Q: What does optB88-vdW give for neutral antisite rhodium on the copper sublattice in ScRhCu2 in P4/mmm, tetragonal (supercell of 32 atoms)?
A: The DOS within ~0.4 eV of EF is 0.183 states/eV per atom.

Task: estimate the r2SCAN+SOC result for neutral antisite tungsten on the niobium sublattice (site 2 of 3) in Nb5W3 in P4/mmm, tetragonal (supercell of 32 atoms).
Answer: DOS within ~0.4 eV of EF 0.846 states/eV per atom

Q: What does LDA give for a zirconium atom occupying a tungsten lattice site in VWCr2 in P4/mmm, tetragonal (1 out of 8) (remark: doubtful: the average over energy may be far from the value at the Fermi level itself, and can even change the other way)?
A: The DOS within ~0.4 eV of EF is 0.726 states/eV per atom.

Task: estimate the PBEsol result for an indium atom occupying a scandium lattice site (site 1 of 3) in Y3Sc5S8 in R-3m, rhombohedral (1 out of 10).
Answer: DOS within ~0.4 eV of EF 0.454 states/eV per atom

Q: What does BEEF-vdW give for Ca2ZnGa4Al3 in P-4m2, tetragonal?
A: The DOS within ~0.4 eV of EF is 0.240 states/eV per atom.

Task: estimate the PBEsol result for an oxygen atom occupying a nitrogen lattice site in Mn7PdN2 in P4/mmm, tetragonal (1 out of 8) (remark: doubtful).
Answer: DOS within ~0.4 eV of EF 0.969 states/eV per atom, spin polarisation of the electronic states near the Fermi level -19.12 %, net μ_spin per cell 26.04 μB and largest atomic spin magnetic moment 2.914 μB

Task: estimate the HISS result for Hf substituting for La (14-fold site) in La2Pd3NiGa2 in P3m1 (1 in 8).
Answer: DOS within ~0.4 eV of EF 0.435 states/eV per atom

Q: What does r2SCAN+SOC give for neutral antisite rhodium on the lanthanum sublattice in LaRhSn5 in P4/mmm, tetragonal (supercell of 28 atoms)?
A: The DOS within ~0.4 eV of EF is 0.418 states/eV per atom.

Q: What does AM05 give for a cadmium atom occupying a zinc lattice site in MgZnSn in Cmc21, orthorhombic (1 out of 8)?
A: The DOS within ~0.4 eV of EF is 0.254 states/eV per atom.

Q: What does r2SCAN+rVV10 give for ZrTi3Fe4 in P4/mmm, tetragonal (remark: doubtful)?
A: The DOS within ~0.4 eV of EF is 0.390 states/eV per atom.

Q: What does r2SCAN give for a neutral Ti vacancy (15-fold site) in Ti3AlC in Cmcm (30-atom cell)?
A: The DOS within ~0.4 eV of EF is 0.695 states/eV per atom.

Q: What does r2SCAN+SOC give for a neutral S-on-Au antisite in AuCu2GaS4 in I-42m (32-atom cell)?
A: The DOS within ~0.4 eV of EF is 0.567 states/eV per atom.

Q: What does r2SCAN give for BaYCuNiO5 in P4mm, tetragonal?
A: The DOS within ~0.4 eV of EF is 0.367 states/eV per atom.

Task: estimate the PBEsol result for EuRhAl4Ge2 in P4/mmm, tetragonal.
Answer: DOS within ~0.4 eV of EF 0.649 states/eV per atom, spin polarisation of the electronic states near the Fermi level 64.18 % and largest atomic spin magnetic moment 6.528 μB

Task: estimate the r2SCAN+rVV10 result for N substituting for S in Pd3In2S2 in R-3m (1 in 8).
Answer: DOS within ~0.4 eV of EF 0.392 states/eV per atom

Task: estimate the OFR2 result for a cobalt atom occupying an iron lattice site in LaFeSn3 in I4mm, tetragonal (1 out of 5).
Answer: DOS within ~0.4 eV of EF 0.577 states/eV per atom

Task: estimate the LDA result for a tin atom occupying a platinum lattice site in A15 Cr3Pt (1 out of 8).
Answer: DOS within ~0.4 eV of EF 1.287 states/eV per atom

Task: estimate the r2SCAN result for a tin atom occupying a gallium lattice site in Mn2Ir2Co2GaSi in P-4m2, tetragonal (1 out of 4).
Answer: DOS within ~0.4 eV of EF 0.361 states/eV per atom, spin polarisation of the electronic states near the Fermi level 56.87 %, net μ_spin per cell 37.49 μB and largest atomic spin magnetic moment 3.597 μB

Q: What does HSE06 give for a germanium atom occupying a vanadium lattice site in A15 V3Au (1 out of 24)?
A: The DOS within ~0.4 eV of EF is 0.778 states/eV per atom.

Q: What does PBEsol give for Zr3Nb3Au2 in R32, rhombohedral?
A: The DOS within ~0.4 eV of EF is 0.780 states/eV per atom and the mixing enthalpy with respect to Pm-3n Nb3Au and Pm-3n Zr3Au is -19.57 meV/atom.

Q: What does r2SCAN give for WAl3 in Fmmm, orthorhombic?
A: The DOS within ~0.4 eV of EF is 0.613 states/eV per atom.

Q: What does HSEsol give for Ti5Ga2N3 in R-3m, rhombohedral?
A: The DOS within ~0.4 eV of EF is 0.352 states/eV per atom.

Task: estimate the r2SCAN+SOC result for a scandium atom occupying a titanium lattice site in ZrTiPd2Cu2Al2 in P-4m2, tetragonal (1 out of 4).
Answer: DOS within ~0.4 eV of EF 0.445 states/eV per atom

Q: What does LDA give for a nitrogen atom occupying a carbon lattice site (next to 1 Ti and 3 W) in WTiSiC3 in P3m1, trigonal (1 out of 12)?
A: The DOS within ~0.4 eV of EF is 0.338 states/eV per atom.